Simulation summary

Task: estimate the hybrid DFT (HSE06) result for a manganese atom occupying a titanium lattice site in anatase (TiO2) (charge 0, spin 3/2, about D2d symmetry, nucleus: Ti with 6 O at 1.91 to 1.99 Å, 3.02 Å from the atom with the most spin, mean of 4 alike) (remark: hardly checked against measurements for such a metal).
Answer: A_iso(⁴⁷Ti) -1.36 MHz and A_dip(⁴⁷Ti) (A∥ = A_iso + 2A_dip) -0.24 MHz